Task: estimate the rev-vdW-DF2 result for an ordered monolayer of the thiol C11H24OS (R-SH → RS* + H*, R = 11-hydroxyundecyl, H* on a surface anion) on bare rutile TiO2(110) (3.49 molecules per nm², 2 per cell) (remark: this kind of calculation missed its lab check; sensitive to the slab's thickness; protons moved, so the layer isn't quite the equation's product).
Answer: monolayer thickness d between the uppermost atoms of the uncoated substrate and of the molecules, neglecting H 9.6 Å

Q: What does vdW-DF2 give for SiH2I2 adsorbed on θ-TaN(0001) terminated by a complete layer of NH at the sites of the next N (coverage 1.12 per nm², reacted: split into SiH2I (on N) and I (unbound), 1 I-Si bond opened) (remark: not checked against measurements; an idealized termination; other products may be lower)?
A: The reactive chemisorption energy, gas-phase reference (negative = exothermic) is -0.28 eV.